DFT results

[PBEsol] InAsO4 (I41/amd): static permittivity = 11.3
[LDA] Br₂I₂MoO (#12), (001) plane strained biaxially by +1.5% (remark: without LO-TO splitting): top optical phonon = 475 cm-1
[r2SCAN] B₄NbTi (#191): density = 5.747 g/cm³, mean distance to the nearest neighbour = 1.982 Å, lattice constant a = 3.064 Å, lattice constant c = 6.539 Å, mean distance from the Nb site to its 12 nearest neighbours = 2.446 Å
[PBEsol] BrCl₅LuNa₃ (#1): bulk modulus = 21 GPa